{"formula": "orthorhombic Mg2Rh", "sg": "Cmcm", "case": "neutral interstitial O (O_i), 36-atom simulation cell", "xc": "r2SCAN+D3(BJ)-ATM", "N(E) within ~0.4 eV of E_F [states/eV per atom]": 0.288}